{"compound": "Fe4Ti2SiGe", "space_group": "P4/mmm, No. 123", "system": "3/3 superlattice", "method": "DFT-r2SCAN", "energy of formation [eV per atom]": -0.42}
{"compound": "strontium rhodium nickel antimonide (SrRhNiSb2)", "space_group": "P4/nmm, No. 129", "method": "AM05", "remark": "doubtful: it includes the strain energy of another functional's geometry", "energy of formation [eV per atom]": -0.58}
{"compound": "Cs2KCu3AsP", "space_group": "R3m, No. 160", "method": "DFT (LDA)", "remark": "doubtful: it includes the strain energy of another functional's geometry", "energy of formation [eV per atom]": -0.21}
{"compound": "GdCu2 intermetallic", "space_group": "Imma, No. 74", "method": "PET-OMat-S (machine-learned potential)", "energy of formation [eV per atom]": -0.26}
{"compound": "Mg3ZnSeSTe2", "space_group": "Pmm2, No. 25", "system": "1/1 superlattice", "method": "DFT-PBEsol", "energy of formation [eV per atom]": -0.91}
{"compound": "calcium lanthanum copper selenide (CaLaCuSe3)", "space_group": "P2_1/m, No. 11", "method": "LAK", "remark": "doubtful: it includes the strain energy of another functional's geometry", "energy of formation [eV per atom]": -1.68}
{"compound": "Y2C3N6", "space_group": "C2/m, No. 12", "method": "optB88-vdW", "remark": "doubtful: it includes the strain energy of another functional's geometry", "energy of formation [eV per atom]": -0.97}
{"compound": "LaWFe intermetallic", "space_group": "Imma, No. 74", "method": "DFT-r2SCAN", "energy of formation [eV per atom]": 0.59}